Simulation summary

1. orthorhombic cadmium orthostannate, (0 1 0) facet, 10.0 Å thick layer: DFT-PBEsol CBM depth below vacuum 5.3 eV
2. ordered PbS0.5Se0.5 [P3m1, trigonal], (11-20) facet, 4.2 Å thick layer: optB88-vdW CBM depth below vacuum 3.6 eV
3. ordered Mg0.5Zn0.5F2 [Cmmm, orthorhombic], (1 0 0) facet, 9.7 Å thick layer: HSE06@PBE CBM depth below vacuum 3.8 eV
4. alane [R-3c, rhombohedral], (11-20) facet, 11.2 Å thick layer: PBE0@PBE CBM depth below vacuum 4.2 eV